Simulation summary

The initial uptake of MoO2Cl2 after the inhibitor ethanol (100 Pa; a layer with a one-molecule gap in each cell wherever it stays) on Mo(110) (clean) vs. a-Ta₂O₅ (4.7 OH nm⁻²) (precursor at 10 Pa) was studied in transition-state theory on rev-vdW-DF2//r²SCAN+rVV10 (no better than guessing on published processes) (remark: this method missed its lab check on sticking probabilities; first steps on ideal surfaces, not a film's selectivity; one patch of a glass that a learned potential made; the limits are for a further step that takes 1 s or no time; the slab has a lower form; this approach missed its lab check on selectivity; uptake on Mo(110) is rough; uptake on Ta2O5 is rough), where its lower limit of log10 of the uptake rate on Mo(110) over that on Ta2O5 (250 °C) equals 0.3, its lower limit of log10 of the uptake rate on Mo(110) over that on Ta2O5 (400 °C) equals 1.2, its upper limit of log10 of the uptake rate on Mo(110) over that on Ta2O5 (250 °C) equals 2.5 and its upper limit of log10 of the uptake rate on Mo(110) over that on Ta2O5 (400 °C) equals 2.6.